Calculated properties

Zn$_2$GaO$_2$N in Cmc2$_1$; r2SCAN+rVV10; mean atomic volume: 11.6 Å^3/atom